First-principles data

Ru at the Σ17 (530)/[001] STGB of body-centered cubic Mo, area per solute atom of 0.87 nm² / r2SCAN (remark: this method missed its lab check) / min E_seg vs. substitutional solute in bulk Mo (E_seg < 0: segregation favored) -1.11 eV